First-principles data

## DyWO4Br in P-1
DFT-r2SCAN results
static k value: 9.5

## Cu2ThP2 in #164
DFT-r2SCAN results
static k value: 29.7

## La4N2S3 in #12
r2SCAN and r2SCAN+rVV10 results
static k value: 17.7

## MgNiGe2O6 in C2/c
r2SCAN+U and HSE06 results
static k value: 8.0

## ZrCaTeO6 in #163
DFT-r2SCAN results
static k value: 12.1

## Li2TaNbO6 in P4mm
DFT-r2SCAN results
static k value: 30.6

## GeSiON2 in #4
DFT-r2SCAN results
static k value: 6.5

## PdLa2BaO5 in #127
DFT-r2SCAN results
static k value: 29.3

## MgZnTe2 in Pmc21
r2SCAN and r2SCAN+rVV10 results
static k value: 8.6

## NiC2O4 in P21/c
r2SCAN+U and HSE06 results
static k value: 5.9

## Bi3FeMo2O12 in C2/c
r2SCAN+U and HSE06 results
static k value: 26.3

## PtNiSr3O6 in #167
r2SCAN+U and HSE06 results
static k value: 12.8

## Eu2H3Br in #164
r2SCAN and HSE06 results
static k value: 13.0

## melilite-type MnBa2Ge2O7
r2SCAN+U and HSE06 results
static k value: 9.1

## Sc3BiS6 in #11
DFT-r2SCAN results
static k value: 44.0

## BaSe2S in #113
r2SCAN and r2SCAN+rVV10 results
static k value: 12.3

## luzonite-type Ga3InAs4
r2SCAN and r2SCAN+rVV10 results
static k value: 14.3

## Ca(SCN)2·2H2O in Pnma
r2SCAN and r2SCAN+rVV10 results
static k value: 6.2

## PdAgF3 in #11
DFT-r2SCAN results
static k value: 7.2

## GeAsS in Pnna
r2SCAN and r2SCAN+rVV10 results
static k value: 10.2

## CoNiTeO6 in #102
PBEsol+U results
static k value: 20.8

## rubidium manganese bromide in #185
r2SCAN+U+rVV10 and HSE06 results
static k value: 8.5

## CaSr5Se6 in #12
r2SCAN and r2SCAN+rVV10 results
static k value: 10.4

## Ag2B2Se3S in #5
DFT-r2SCAN results
static k value: 10.3